crystal; symmetry; system; theory; remark; result
Cu₃PtZn; C2/c, No. 15; -; HSE06; -; electronic density of states near the Fermi level (within about 0.2 eV) 0.238 states/eV per atom
AuSi₄Sb₂; C2/m, No. 12; -; mBEEF; -; electronic density of states near the Fermi level (within about 0.2 eV) 0.299 states/eV per atom
NbV₂Ge; Ama2, No. 40; cell parameters taken from NbV₂Si; r2SCAN+D3(BJ); -; electronic density of states near the Fermi level (within about 0.2 eV) 1.121 states/eV per atom
Ag2In2GaSn3; C222; -1% biaxial strain in the (100) plane; HSE06; doubtful: it relaxed to a cell whose proportions differ from the given one's by over 8%; "electronic density of states near the Fermi level (within about 0.2 eV) 0.357 states/eV per atom; E(ε) − E(0) 0.470 meV per atom; mean in-plane stress σ∥ (positive = tensile) -0.474 GPa"